[detailed balance with unit sticking on r2SCAN+rVV10//rev-vdW-DF2] CH3Cl on Si-terminated CoSi2(111) (remark: the same calculation in rev-vdW-DF2 missed its lab check on binding energies): log10 k_des (s⁻¹) at 200 °C = 11.6, log10 k_des (s⁻¹) at 300 °C = 11.9, log10 k_des (s⁻¹) at 400 °C = 12.1
[r2SCAN] beta-trisilicon tetranitride, Rh(Si), total magnetic moment 3 μB for q = -2 and 2 μB for q = -3, metastable configuration at q = -3 (remark: one charge is never the lowest (negative U); this method missed its lab check): (−2/−3) CTL above the VBM = 4.20 eV, (−2/−3) CTL below the CBM = 0.79 eV